DFT results

Crystal, Space group, System, Functional, Theoretical smallest direct gap [eV]
orthorhombic Al₈P₅As₃, "Amm2, No. 38", Amm2 atomic arrangement with 38% mixed pairs, hybrid DFT (HSE06), 2.108